compound & system & method & remark & result \\
\hline
Ga$_2$O$_3$ in the amorphous state & O atom (neighbours Ga at 1.86 Å (which has 4 O), Ga at 1.87 Å (4 O), Ga at 1.92 Å (4 O); 2.07 Å from the defect) at an O vacancy (charge +2; the missing O was bonded to 3 Ga; nearest metals Ga at 2.1 Å, Ga at 2.2 Å, Ga at 3.0 Å, Ga at 3.1 Å and Ga at 3.3 Å) & r2SCAN & not checked against measurements; a learned potential made the glass; without the cell's charged background, about 0.2 eV higher per unit of positive charge; with the core hole its sign may differ & initial-state contribution to the O 1s binding energy shift from the average over O atoms in the defect-free film 1.07 eV; ΔE$_B$(O 1s, initial state) with respect to the same site in the defect-free cell 1.35 eV \\
ZrN(100), bare before modification, with each of 2.4 N per nm² replaced by 3 Cl & removal of one surface atom as ZrCl(g), 0.84 nm² supercell & RPBE//r2SCAN+rVV10 & not checked against measurements; an upper bound & removal energy at the easiest site found, with any ligands taken from the surface 6.39 eV \\
Si3N4 on the polar faces of GaN & Si atom (bonded to 3 N at 1.76 to 1.85 Å and 1 Si at 2.58 Å; 1.7 Å from the defect's centre; 4.5 Å into the amorphous Si3N4 from the interface at the Ga face (0001) of GaN) at an N vacancy (charge -1; 3.4 Å into the amorphous Si3N4 from the interface at the Ga face (0001) of GaN) in a stack & HSE06 ΔSCF & atoms' shifts narrowly missed their lab check; one small model of the interface; the frozen core made Si's shifts 12% too large in test molecules & defect-induced shift in the Si 2p binding energy of the same atom -1.92 eV \\
zincite (ZnO) & Ag-for-Zn substitution (AgZn), charge state -1, free-carrier scattering neglected, defect concentration 1 × 10²⁰ cm⁻³ & PBEsol (partly with r2SCAN force constants) + T-matrix and Boltzmann transport & the same calculation in r2SCAN missed its lab check on dopants that give free carriers; the defect's scattering is probably a little low; the longest shear waves are probably too slow; rough, as an atom is too loosely held to be harmonic & mean phonon relaxation rate due to defect scattering at 0.5 THz 0.26 ns⁻¹; mean phonon relaxation rate due to defect scattering at 1 THz 140 ns⁻¹ \\